{"formula": "hexagonal In3P2As", "sg": "P6_3mc", "case": "V(P)⁰ center (site 1 of 2), relative to the pure elements, supercell of 36 atoms", "xc": "HSE06 hybrid DFT", "remark": "doubtful: it includes the strain energy of another functional's geometry", "E_f [eV]": 3.08}
{"formula": "orthorhombic Mg3HgS4", "sg": "Cmmm", "case": "Hg(S)⁰ center (next to 2 Hg and 4 Mg), relative to the pure elements, supercell of 32 atoms", "xc": "PET-OMAD-S (machine-learned potential)", "E_f [eV]": 2.77}
{"formula": "Zr2PbC", "sg": "P63/mmc", "case": "neutral Pb vacancy, 32-atom cell, from the pure elements", "xc": "DFT-LDA", "remark": "doubtful: it includes the strain energy of another functional's geometry", "E_f [eV]": 2.53}
{"formula": "trigonal CdZn2Se2Te", "sg": "P3m1", "case": "V(Zn)⁰ center (next to 1 Se and 3 Te), relative to the pure elements, supercell of 24 atoms", "xc": "DFT-LDA", "remark": "doubtful: it includes the strain energy of another functional's geometry", "E_f [eV]": 2.21}
{"formula": "monoclinic Mg2Zn2Se3Te", "sg": "Cm", "case": "V(Zn)⁰ center (next to 4 Se), relative to the pure elements, supercell of 32 atoms", "xc": "GGA-PBEsol", "E_f [eV]": 3.35}
{"formula": "rhombohedral YLuSc2O6", "sg": "R3", "case": "V(O)⁰ center (site 2 of 2), relative to the pure elements, supercell of 40 atoms", "xc": "r²SCAN+D3(BJ)", "E_f [eV]": 7.21}
{"formula": "triclinic Pd13Sn2", "sg": "P-1", "case": "V(Pd)⁰ center (site 3 of 7), 30-atom cell, Pd-rich growth conditions", "xc": "MACE-MPA-0 (machine-learned potential)", "E_f [eV]": 0.91}
{"formula": "rhombohedral Sn3Ge7Si6", "sg": "R3m", "case": "Si(Ge)⁰ center (site 4 of 7), relative to the pure elements, supercell of 48 atoms", "xc": "HSE06 hybrid DFT", "remark": "doubtful: it includes the strain energy of another functional's geometry", "E_f [eV]": 0.08}
{"formula": "triclinic Ba3Ag8Ga3", "sg": "P-1", "case": "V(Ba)⁰ center (18-fold site), relative to the pure elements, supercell of 28 atoms", "xc": "r²SCAN+SOC", "remark": "doubtful: it includes the strain energy of another functional's geometry", "E_f [eV]": 2.11}
{"formula": "monoclinic MgMnBi2S4Cl2", "sg": "C2/m", "case": "Cl(i)⁰ center, relative to the pure elements, supercell of 30 atoms", "xc": "r²SCAN+rVV10", "remark": "not the ground state", "E_f [eV]": 1.04}
{"formula": "monoclinic K2PbZrTe4", "sg": "P2/m", "case": "Pb(Te)⁰ center (next to 3 K, 1 Pb and 2 Zr), relative to the pure elements, supercell of 32 atoms", "xc": "HSE06 hybrid DFT", "remark": "doubtful: it includes the strain energy of another functional's geometry", "E_f [eV]": 2.93}
{"formula": "trigonal La3Rh9P2", "sg": "P-3m1", "case": "V(La)⁰ center (site 2 of 2), relative to the pure elements, supercell of 28 atoms", "xc": "r2SCAN meta-GGA", "E_f [eV]": 6.04}
{"formula": "wurtzite CdTe", "sg": "P63mc", "case": "neutral Cd-on-Te antisite, 36-atom cell, Te-rich", "xc": "GGA-PBEsol", "remark": "doubtful", "E_f [eV]": 3.82}
{"formula": "tetragonal CaRh2Ge2", "sg": "P4/nmm", "case": "V(Ca)⁰ center, relative to the pure elements, supercell of 30 atoms", "xc": "AM05", "remark": "doubtful: it includes the strain energy of another functional's geometry", "E_f [eV]": 3.40}
{"formula": "W3MoN4", "sg": "Pmn21", "case": "neutral Mo vacancy, 32-atom cell, from the pure elements", "xc": "r2SCAN meta-GGA", "E_f [eV]": -2.28}
{"formula": "monoclinic Pb6S2SeTe3", "sg": "C2", "case": "O(i)⁰ center, relative to the pure elements, supercell of 36 atoms", "xc": "r²SCAN+rVV10", "remark": "doubtful: it includes the strain energy of another functional's geometry", "E_f [eV]": 0.23}
{"formula": "rhombohedral Cs3Rb2CuSb2", "sg": "R-3m", "case": "V(Cs)⁰ center (next to 2 Cs, 6 Rb and 6 Sb), relative to the pure elements, supercell of 32 atoms", "xc": "SevenNet-l3i5 (machine-learned potential)", "E_f [eV]": -0.07}
{"formula": "trigonal Cr3N", "sg": "P312", "case": "Cr(N)⁰ center, 24-atom cell, N-rich growth conditions", "xc": "r2SCAN meta-GGA", "remark": "doubtful", "E_f [eV]": 6.05}
{"formula": "Nb4VSi3", "sg": "C2/c", "case": "neutral V vacancy, 32-atom cell, from the pure elements", "xc": "PET-OMat-S (machine-learned potential)", "E_f [eV]": 2.62}
{"formula": "tetragonal Ni3Si", "sg": "I4/mmm", "case": "V(Ni)⁰ center (site 3 of 3), 32-atom cell, Ni-rich growth conditions", "xc": "GGA-PBEsol", "E_f [eV]": 1.12}
{"formula": "Zn7Al", "sg": "P-6m2", "case": "neutral Al vacancy, 48-atom cell, Zn-rich", "xc": "r2SCAN meta-GGA", "E_f [eV]": 0.44}
{"formula": "tetragonal CuZn2Al", "sg": "I4/mmm", "case": "Cu(Al)⁰ center, relative to the pure elements, supercell of 36 atoms", "xc": "HSE06 hybrid DFT", "remark": "doubtful: it includes the strain energy of another functional's geometry", "E_f [eV]": -0.47}
{"formula": "cubic MgZr3N", "sg": "Pm-3m", "case": "V(N)⁰ center, relative to the pure elements, supercell of 35 atoms", "xc": "PET-MAD-S 1.6 (machine-learned potential)", "E_f [eV]": 5.11}
{"formula": "orthorhombic ZrAuGaSn", "sg": "Pmmm", "case": "Ga(Au)⁰ center, relative to the pure elements, supercell of 32 atoms", "xc": "PET-OMAD-S (machine-learned potential)", "E_f [eV]": 0.29}